First-principles data

Ti<sub>3</sub>Co<sub>5</sub> intermetallic (Cmmm, orthorhombic) by PBEsol → electronic density of states near the Fermi level (within about 0.2 eV) 0.676 states/eV per atom, degree of spin polarisation around E<sub>F</sub> -14.48 %, largest local spin magnetic moment μ<sub>spin</sub> 0.332 μ_B
sodium titanium hafnium telluride (NaTiHfTe<sub>4</sub>) (Cm, monoclinic) by PBEsol → electronic density of states near the Fermi level (within about 0.2 eV) 0.626 states/eV per atom
B19 TiPd (Pmma, orthorhombic) by MN15-L → electronic density of states near the Fermi level (within about 0.2 eV) 1.080 states/eV per atom, average Fermi velocity 3.280 10⁵ m/s
V<sub>2</sub>PtPdGa<sub>2</sub> intermetallic (P-6m2, hexagonal) by LDA (remark: not the ground state; doubtful) → electronic density of states near the Fermi level (within about 0.2 eV) 0.875 states/eV per atom
vanadium chromium indium boride (VCr<sub>2</sub>InB<sub>4</sub>) (Pmmm, orthorhombic) by r2SCAN → electronic density of states near the Fermi level (within about 0.2 eV) 0.487 states/eV per atom
silver lead vanadium oxide (Ag<sub>2</sub>PbVO<sub>4</sub>) (P-6m2, hexagonal) by r2SCAN → electronic density of states near the Fermi level (within about 0.2 eV) 0.172 states/eV per atom, degree of spin polarisation around E<sub>F</sub> 100 %, largest local spin magnetic moment μ<sub>spin</sub> 1.232 μ_B
Hg5Sn3 (P4/mmm) by r2SCAN (remark: doubtful) → electronic density of states near the Fermi level (within about 0.2 eV) 0.400 states/eV per atom
CoCuAl intermetallic (I4mm, tetragonal), +1.5% strain applied along the [100] axis by r2SCAN → electronic density of states near the Fermi level (within about 0.2 eV) 0.425 states/eV per atom, average Fermi velocity 4.414 10⁵ m/s
Zr<sub>3</sub>IrCoNiAl<sub>3</sub> (P-6, hexagonal) by PBEsol → electronic density of states near the Fermi level (within about 0.2 eV) 0.524 states/eV per atom
hafnium zirconium tin germanide (Hf<sub>5</sub>ZrSn<sub>2</sub>Ge) (Amm2, orthorhombic), -2.4% strain applied along the [010] axis by PBEsol → electronic density of states near the Fermi level (within about 0.2 eV) 0.383 states/eV per atom, strain-induced change in total energy 6.551 meV/atom, σ (uniaxial, tension positive) -4.152 GPa
NbSn<sub>2</sub>Se<sub>2</sub>Te<sub>4</sub> (P3m1, trigonal) by r2SCAN+rVV10 → electronic density of states near the Fermi level (within about 0.2 eV) 0.732 states/eV per atom
CuCo<sub>5</sub> intermetallic (Cmmm, orthorhombic), +2.25% (100) biaxial strain by PBEsol → electronic density of states near the Fermi level (within about 0.2 eV) 1.093 states/eV per atom, degree of spin polarisation around E<sub>F</sub> -69.06 %, largest local spin magnetic moment μ<sub>spin</sub> 1.699 μ_B, strain-induced change in total energy 8.265 meV/atom, mean in-plane stress σ<sub>∥</sub> (positive = tensile) 5.024 GPa
Mg<sub>3</sub>Y<sub>3</sub>Au<sub>2</sub>Cu intermetallic (P-62m, hexagonal), -1.2% (11-20) biaxial strain by BEEF-vdW → electronic density of states near the Fermi level (within about 0.2 eV) 0.767 states/eV per atom
iron palladium arsenide (FePdAs) (P4/nmm, tetragonal), same cell size and shape as FePdP by HSE06 → electronic density of states near the Fermi level (within about 0.2 eV) 0.317 states/eV per atom, degree of spin polarisation around E<sub>F</sub> 26.21 %, largest local spin magnetic moment μ<sub>spin</sub> 2.198 μ_B
tin gallium sulfide (Sn<sub>4</sub>Ga<sub>2</sub>S) (C2/m, monoclinic) by r2SCAN → electronic density of states near the Fermi level (within about 0.2 eV) 0.431 states/eV per atom
titanium tantalum vanadium nitride (Ti<sub>2</sub>TaVN<sub>2</sub>) (P4mm, tetragonal), -0.5% (100) biaxial strain by r2SCAN → electronic density of states near the Fermi level (within about 0.2 eV) 0.465 states/eV per atom, strain-induced change in total energy 0.803 meV/atom, mean in-plane stress σ<sub>∥</sub> (positive = tensile) -2.062 GPa
Ir<sub>3</sub>Fe intermetallic (P6<sub>3</sub>/mmc, hexagonal) by optPBE-vdW (remark: not the ground state) → electronic density of states near the Fermi level (within about 0.2 eV) 1.251 states/eV per atom, degree of spin polarisation around E<sub>F</sub> 40.63 %, largest local spin magnetic moment μ<sub>spin</sub> 2.280 μ_B
AuSe<sub>2</sub>Br<sub>6</sub> (P-1, triclinic) by LDA → electronic density of states near the Fermi level (within about 0.2 eV) 0.342 states/eV per atom
Li<sub>2</sub>IrBr<sub>2</sub>Cl<sub>4</sub> (P-1, triclinic), +1% (001) biaxial strain by rev-vdW-DF2 → electronic density of states near the Fermi level (within about 0.2 eV) 0.793 states/eV per atom, strain-induced change in total energy 0.570 meV/atom, mean in-plane stress σ<sub>∥</sub> (positive = tensile) 0.549 GPa
Ti<sub>6</sub>Ge<sub>2</sub>Pt (P-62m, hexagonal) by WC → electronic density of states near the Fermi level (within about 0.2 eV) 0.950 states/eV per atom
Pt3Pd7 (Amm2) by PBEsol → electronic density of states near the Fermi level (within about 0.2 eV) 1.919 states/eV per atom
neodymium cobalt oxide (Nd<sub>2</sub>CoO<sub>4</sub>) (I4/mmm, tetragonal) by PBEsol (remark: doubtful) → electronic density of states near the Fermi level (within about 0.2 eV) 2.016 states/eV per atom, degree of spin polarisation around E<sub>F</sub> 67.79 %
β-Sn (I41/amd), -1.2% uniaxial strain along [001] by SG4 → electronic density of states near the Fermi level (within about 0.2 eV) 0.456 states/eV per atom, average Fermi velocity 13.25 10⁵ m/s, strain-induced change in total energy 0.815 meV/atom, σ (uniaxial, tension positive) -0.711 GPa
barium titanium phosphide (BaTiP<sub>2</sub>) (R-3m, rhombohedral) by WC → electronic density of states near the Fermi level (within about 0.2 eV) 0.284 states/eV per atom, average Fermi velocity 4.807 10⁵ m/s
vanadium chromium germanide (V<sub>3</sub>Cr<sub>3</sub>Ge<sub>2</sub>) (R32, rhombohedral), -1.6% (0001) biaxial strain by PBEsol → electronic density of states near the Fermi level (within about 0.2 eV) 0.469 states/eV per atom, strain-induced change in total energy 8.686 meV/atom, mean in-plane stress σ<sub>∥</sub> (positive = tensile) -7.327 GPa
Hf3Pd2Al3 (P-62m), -3% uniaxial strain along [1-100] by LDA+SOC → electronic density of states near the Fermi level (within about 0.2 eV) 0.573 states/eV per atom
AlAsS<sub>2</sub> (P2/c, monoclinic) by LDA → electronic density of states near the Fermi level (within about 0.2 eV) 0.160 states/eV per atom
yttrium germanide (Y<sub>3</sub>Ge<sub>7</sub>) (Cmmm, orthorhombic), +3.6% (001) biaxial strain by WC → electronic density of states near the Fermi level (within about 0.2 eV) 0.382 states/eV per atom
titanium tantalum germanide (TiTa<sub>2</sub>Ge<sub>6</sub>) (C222, orthorhombic) by PBEsol → electronic density of states near the Fermi level (within about 0.2 eV) 0.274 states/eV per atom
Pd3Al5 (Pmmm), on the lattice of Ag3Al5 by MS-PBEl → electronic density of states near the Fermi level (within about 0.2 eV) 0.352 states/eV per atom
2H-NbS<sub>2</sub> (P6<sub>3</sub>/mmc, hexagonal) by rSCAN → electronic density of states near the Fermi level (within about 0.2 eV) 0.889 states/eV per atom
samarium manganese germanide (SmMn<sub>2</sub>Ge<sub>2</sub>) (I4/mmm, tetragonal) by HISS → electronic density of states near the Fermi level (within about 0.2 eV) 0.206 states/eV per atom, degree of spin polarisation around E<sub>F</sub> -21.17 %, largest local spin magnetic moment μ<sub>spin</sub> 5.100 μ_B